Calculated properties

| Compound | Case | Functional | Remark | Result |
|---|---|---|---|---|
| adsorbate-free CoSi2(111) cut to expose an intact Si-Co-Si sandwich layer | C atom (in C2H8NSi; bonded to 3 H and N; one of 2 alike) of reacted SiH3(NMe2) (split into C2H8NSi (on Co and Si) and H (on Co and Si)), coverage 0.91 × 10¹⁴ cm⁻² | RPBE ΔSCF on r2SCAN+rVV10 geometries | its lab check passed, but had no case like this; other products may be lower | C 1s core-electron binding energy (CEBE) from EF on a scale anchored to one measured line 285.64 eV |
| amorphous Al2O3 bearing 7.2 OH groups per square nanometer | C atom (bonded to H, O and 2 C) of intact adsorbed AlMe2(OiPr), coverage 0.90 × 10¹⁴ cm⁻² | HSE06 ΔSCF on r2SCAN+rVV10 geometries | its lab check passed, but had no case like this; one small patch, and a learned potential made the glass; the surface is metastable, as it has a lower form; a bond of the surface opens | carbon 1s ionisation energy referred to the adsorbate-free surface's vacuum level after calibration against a single measured line 291.72 eV |
| amorphous SiO2 bearing 4.1 OH groups per square nanometer | C atom (in C5H5Hf; bonded to H, 2 C and Hf; one of 5 alike) of the adsorbed product of the step O-H* + (O)2Hf(C5H5)(NMe2)* → (O)3Hf(C5H5)* + HNMe2 (earlier: HfCp(NMe2)3 binds at O-H and loses NMe2 as HNMe2, then the grafted group loses NMe2 as HNMe2 to another O-H), coverage 0.69 × 10¹⁴ cm⁻² | PBEsol ΔSCF on r2SCAN+rVV10 geometries | its lab check passed, but had no case like this; one small patch, and a learned potential made the glass; the surface is metastable, as it has a lower form; the product may have lower forms | carbon 1s ionisation energy referred to the adsorbate-free surface's vacuum level after calibration against a single measured line 290.63 eV |
| beta-Ga2O3 (010) (clean surface) | C atom (in C5HF6O2; bonded to 3 F and C; C-F 1.33 to 1.35 Å, C-C 1.56 Å) of reacted hexafluoroacetylacetone (enol) (split into C5HF6O2 (on Ga and O) and H (on O)), coverage 0.73 × 10¹⁴ cm⁻² | r2SCAN ΔSCF on r2SCAN+rVV10 geometries | its lab check passed, but had no case like this; the surface is metastable, as it has a lower form; other products may be lower | carbon 1s ionisation energy referred to the adsorbate-free surface's vacuum level after calibration against a single measured line 297.45 eV |
| bare Si(100), with buckled dimers (p(2×2)) | C atom (bonded to O and 2 C, and to Si of the surface) of intact adsorbed hexafluoroacetylacetone (enol), coverage 0.85 per nm² | HSE06 ΔSCF on r2SCAN+rVV10 geometries | its lab check passed, but had no case like this | carbon 1s ionisation energy referred to the adsorbate-free surface's vacuum level after calibration against a single measured line 291.57 eV |
| bare NiAl(110) | C atom (in CH3; bonded to 3 H, and to Al and 2 Ni of the surface) of reacted ZnMe2 (split into CH3Zn (on Al and Ni) and CH3 (on Al and Ni)), coverage 1.08 per nm² | r2SCAN ΔSCF on r2SCAN+rVV10 geometries | its lab check passed, but had no case like this; other products may be lower | C 1s core-electron binding energy (CEBE) from EF on a scale anchored to one measured line 284.03 eV |
| beta-Si3N4 (0001) (clean surface) | C atom (bonded to 3 H and Al) of intact adsorbed AlMe2Cl, coverage 0.67 × 10¹⁴ cm⁻² | PBEsol ΔSCF on r2SCAN+rVV10 geometries | its lab check passed, but had no case like this; the surface is metastable, as it has a lower form; at best metastable, as a reacted form is lower | carbon 1s ionisation energy referred to the adsorbate-free surface's vacuum level after calibration against a single measured line 290.19 eV |
| clean (110) surface of molybdenum | C atom (in C6H5S; bonded to 2 C and S, and to Mo of the surface) of reacted PhSH (split into C6H5S (on Mo) and H (on Mo)), coverage 0.89 × 10¹⁴ cm⁻² | PBEsol ΔSCF on r2SCAN+rVV10 geometries | its lab check passed, but had no case like this; other products may be lower | C 1s core-electron binding energy (CEBE) from EF on a scale anchored to one measured line 284.63 eV |